Within r2SCAN+rVV10, Y2MgO2Se2 [R-3m] is found to have a ρ of 5.17 g/cm³, a signed distance to the hull of all other phases (positive above) of -2 meV/atom and an atomization energy per atom of 5.99 eV atom⁻¹.

Within r²SCAN, PbSm₂ZrO₇ [P4̄m2, tetragonal] is found to have a ρ of 7.68 g/cm³ and a signed distance to the hull of all other phases (positive above) of 4 meV/atom.

Within r2SCAN+rVV10, Rb2Ga7Te [R-3m] is found to have a ρ of 4.62 g/cm³, a signed distance to the hull of all other phases (positive above) of 36 meV/atom, an atomization energy per atom of 2.87 eV atom⁻¹ and a N(EF) of 0.15 per eV per atom.

Within r2SCAN+rVV10, KBeSb [P4/nmm, tetragonal] is found to have a ρ of 3.72 g/cm³, a signed distance to the hull of all other phases (positive above) of 102 meV/atom and an atomization energy per atom of 2.81 eV atom⁻¹.

CsSc₂As₂ [I4/mmm, tetragonal] was studied in r2SCAN+rVV10, where its ρ equals 3.90 g/cm³, its signed distance to the hull of all other phases (positive above) equals 161 meV/atom, its atomization energy per atom equals 4.19 eV atom⁻¹ and its N(EF) equals 0.27 per eV per atom.

When MgB2 (P6/mmm) is measured, the density is 2.633 g/cm³ (AlB2 type, powder, calculated from lattice constants, X-ray). hexagonal MgB₂ was studied in revTPSS, where its ρ equals 2.67 g/cm³ and its N(EF) equals 0.23 per eV per atom.

Sc₂HfAl₂C₄ [R3̄m, rhombohedral] was studied in r²SCAN, where its ρ equals 5.65 g/cm³, its signed distance to the hull of all other phases (positive above) equals 3 meV/atom, its atomization energy per atom equals 6.49 eV atom⁻¹ and its N(EF) equals 0.12 per eV per atom.

Within r2SCAN+rVV10, CsTaMoSe₂S₂ [Pmm2, orthorhombic] (spin-restricted) is found to have a ρ of 6.10 g/cm³ and an atomization energy per atom of 5.00 eV atom⁻¹.

Within r²SCAN, Ru₇Nb₃O₂₀ [Pmmn, orthorhombic] is found to have a ρ of 6.62 g/cm³, a signed distance to the hull of all other phases (positive above) of 41 meV/atom, an atomization energy per atom of 5.72 eV atom⁻¹ and a N(EF) of 0.24 per eV per atom.

HfZr₂C₃ [P3̄m1, trigonal] was studied in r²SCAN, where its ρ equals 8.53 g/cm³, its signed distance to the hull of all other phases (positive above) equals 3 meV/atom, its atomization energy per atom equals 7.79 eV atom⁻¹ and its N(EF) equals 0.13 per eV per atom.

Within r2SCAN+rVV10, Ba₄AsSe₃ [I4/mmm, tetragonal] is found to have a ρ of 4.92 g/cm³, a signed distance to the hull of all other phases (positive above) of 106 meV/atom, an atomization energy per atom of 4.53 eV atom⁻¹ and a N(EF) of 0.27 per eV per atom.

Within r2SCAN+rVV10, K₄NiPtC₄ [P3̄m1, trigonal] is found to have a ρ of 3.38 g/cm³, a signed distance to the hull of all other phases (positive above) of 51 meV/atom and an atomization energy per atom of 4.59 eV atom⁻¹.

Mo₇Si₁₅BAsO₄₈ [P1, triclinic] was studied in r2SCAN+U, where its ρ equals 3.75 g/cm³ and its signed distance to the hull of all other phases (positive above) equals 98 meV/atom.

NaY₅W₁₂O₃₂ [P2/m, monoclinic] was studied in r²SCAN, where its ρ equals 8.36 g/cm³, its signed distance to the hull of all other phases (positive above) equals 87 meV/atom and its atomization energy per atom equals 6.69 eV atom⁻¹.

ThCo₂ [R3̄m, rhombohedral] was studied in r²SCAN, where its ρ equals 11.93 g/cm³ and its atomization energy per atom equals 5.16 eV atom⁻¹.

LuIn₃O₆ [R3̄, rhombohedral] was studied in r²SCAN, where its ρ equals 7.85 g/cm³, its signed distance to the hull of all other phases (positive above) equals 35 meV/atom and its atomization energy per atom equals 5.15 eV atom⁻¹.